First-principles data

Al4CuRh [P4/mmm] by vdW-DF-cx (remark: doubtful: the k-mesh, or the interpolation on it, may be too coarse) -> mean density of states in a window of roughly ±0.2 eV centred on EF 0.457 states/eV per atom
MgSc2V2Cd [Cmmm], +0.8% biaxial strain in the (001) plane by WC -> mean density of states in a window of roughly ±0.2 eV centred on EF 0.659 states/eV per atom
PbCdTe2 [R-3m], -1.5% biaxial strain in the (0001) plane by r2SCAN+rVV10 -> mean density of states in a window of roughly ±0.2 eV centred on EF 0.066 states/eV per atom
AlCu3Pd3Fe [P-4m2] by optB86b-vdW -> mean density of states in a window of roughly ±0.2 eV centred on EF 0.607 states/eV per atom, near-EF spin polarization -62.47 %, maximum local spin moment 3.040 μ_B
full-Heusler TiRh2Mn by GGA-PBEsol -> mean density of states in a window of roughly ±0.2 eV centred on EF 0.334 states/eV per atom, near-EF spin polarization -16.58 %, isotropic shear modulus μ (Hill approximation) 82.57 GPa, aggregate Young's modulus Y (VRH) 218.7 GPa, C11 281.4 GPa, C12 170.0 GPa
InCu [R-3m], P = 15 GPa by LDA -> mean density of states in a window of roughly ±0.2 eV centred on EF 0.323 states/eV per atom, average electron speed at the Fermi level 11.95 10⁵ m/s
Bi [P4/nmm] by r2SCAN+D3(BJ) (remark: doubtful) -> mean density of states in a window of roughly ±0.2 eV centred on EF 0.546 states/eV per atom, average electron speed at the Fermi level 14.17 10⁵ m/s, relative energy E_rel (reference: C2/m structure) -11.89 meV atom⁻¹
titanium trialuminide [I4/mmm], cell parameters taken from HfAl3 by r²SCAN -> mean density of states in a window of roughly ±0.2 eV centred on EF 0.336 states/eV per atom
IrRu3 [Pmm2], +0.75% (010) biaxial strain by r²SCAN -> mean density of states in a window of roughly ±0.2 eV centred on EF 0.793 states/eV per atom, average electron speed at the Fermi level 5.934 10⁵ m/s, E_strain 3.337 meV atom⁻¹, average in-plane stress (tensile positive) 5.286 GPa
TaGe2Sb [R3m] by r²SCAN -> mean density of states in a window of roughly ±0.2 eV centred on EF 0.535 states/eV per atom, average electron speed at the Fermi level 3.642 10⁵ m/s
AuCuSn2 [Pmma], +4.5% shear strain between [100] and [001] by GGA-PBEsol -> mean density of states in a window of roughly ±0.2 eV centred on EF 0.355 states/eV per atom, E_strain 4.840 meV atom⁻¹, shearing stress (τ) 1.659 GPa
Sn2LaRbS6 [P4/mmm] by WC -> mean density of states in a window of roughly ±0.2 eV centred on EF 0.194 states/eV per atom
iron palladium [Pm-3m] by rev-vdW-DF2 (remark: not the ground state) -> mean density of states in a window of roughly ±0.2 eV centred on EF 1.464 states/eV per atom, average electron speed at the Fermi level 2.739 10⁵ m/s, near-EF spin polarization -86.04 %, C11 123.6 GPa, C12 191.8 GPa, C44 73.56 GPa
Zr3Ag4Ge2 [P-62m], -3% biaxial strain in the (0001) plane by LDA -> mean density of states in a window of roughly ±0.2 eV centred on EF 0.332 states/eV per atom, E_strain 14.30 meV atom⁻¹, average in-plane stress (tensile positive) -5.107 GPa
SnNaP [P4/nmm] by GGA-PBEsol -> mean density of states in a window of roughly ±0.2 eV centred on EF 0.462 states/eV per atom, C11 29.87 GPa, C12 32.60 GPa, C13 34.55 GPa, C33 38.21 GPa, C44 3.54 GPa
fcc iridium [Fm-3m] by TPSS -> mean density of states in a window of roughly ±0.2 eV centred on EF 0.908 states/eV per atom, average electron speed at the Fermi level 7.939 10⁵ m/s